First-principles data

[r²SCAN] non-crystalline InGaZnO4, O atom (bonded to 2 In, 1 Ga and 1 Zn; 3.74 Å from the defect) at interstitial H (charge +1; as a hydroxyl; nearest metals Zn at 2.2 Å, Ga at 2.4 Å, In at 2.7 Å, Ga at 2.8 Å and In at 2.9 Å) (remark: not checked against measurements; a learned potential made the glass; without the cell's charged background, about 0.2 eV higher per unit of positive charge; with the core hole its sign may differ): initial-state O 1s core-level binding energy shift relative to the O average in the defect-free film = 0.26 eV, initial-state ΔBE(O 1s) vs. the same atom without the defect = 0.14 eV